Simulation summary

## Cd6Te5Se (space group P31m), (10-10) facet, 13.9 Å thick film
GGA-PBEsol results
E_vac − E_CBM: 4.22 eV